DFT results

LDA gives Ba2NiIr (Amm2) a formation energy of -0.09 eV/atom.
r2SCAN predicts that Ba2CaMoO6 (Fm-3m) (no spin) has a formation energy of -2.95 eV/atom.
r2SCAN+rVV10 predicts that ZnSbO2Cl (P21/c) has a formation energy of -1.47 eV/atom.
r2SCAN gives tetragonal CrBe8Sn4Si3P16 (I-4, no. 82) a formation energy of -0.32 eV/atom.
PBEsol gives monoclinic ZrTi4N6 (C2/m, no. 12) a formation energy of -1.68 eV/atom.
r2SCAN+rVV10 predicts that trigonal La4As2I3 (P-3m1, no. 164) has a formation energy of -1.74 eV/atom.
r2SCAN gives chalcopyrite CdSiAs2 (I-42d, no. 122) a formation energy of -0.20 eV/atom. As measured, it has a formation enthalpy of -74.5 kJ/mol.
r2SCAN predicts that cubic Tb16GaP15 (Im-3m, no. 229) has a formation energy of -1.77 eV/atom.
r2SCAN predicts that monoclinic AgGeSiP3 (Cm, no. 8) has a formation energy of -0.08 eV/atom.
r2SCAN gives orthorhombic Co2AlO4 (Imma, no. 74) a formation energy of -2.05 eV/atom.
r2SCAN predicts that tetragonal Pt4Ag5 (I4/mmm, no. 139) has a formation energy of 0.00 eV/atom.
r2SCAN predicts that Sc2Pd3Sn (P-3m1) has a formation energy of -0.89 eV/atom.
r2SCAN+rVV10 predicts that BaCuSF (P4/nmm) has a formation energy of -2.31 eV/atom.
r2SCAN+U gives monoclinic ordered Ba0.875Ca0.125W2O6 (C2/m, no. 12) a formation energy of -2.46 eV/atom.
r2SCAN gives C6H5N3 (P21/m) a formation energy of 0.13 eV/atom.
r2SCAN+rVV10 predicts that orthorhombic RaMg2Pt (Cmcm, no. 63) has a formation energy of -0.53 eV/atom.